| compound | system | method | remark | result |
|---|---|---|---|---|
| Hf₀.₇₄Si₀.₂₆O₁.₆₉N₀.₂₁ glass | - | r2SCAN+rVV10 | a learned potential made the glass | density 7.58 g/cm³ |
| amorphous Si38H29C21N12 at 2.510 g/cm³ | - | r2SCAN+rVV10 | a learned potential made the glass; this method failed its lab check; its conductivities tend to be low | Allen-Feldman thermal conductivity (600 K) 1.27 W/(m K) |
| N₄₀O₂₀Si₄₀ glass | Ca interstitial | HSE06 | this method missed its lab check in oxides; a learned potential made the glass; only 3 of 6 sites gave a value | standard deviation over sites of the vertical level above valence band (charge +1 to +2) 1.09 eV; standard deviation over sites of the vertical level above valence band (charge 0 to +1) 0.58 eV |
| ZrO₂-La₂O₃ glass (molar ratio 95.3:4.7) | - | r2SCAN | a learned potential made the glass | static dielectric constant 24.188 |